Calculated properties

HSE06+D3(BJ) gives HfZr3S8 in Cm (remark: doubtful: it includes the strain energy of another functional's geometry) an E_mix (ref. ZrS2 and HfS2, both P63mc) of 0.615 meV per atom.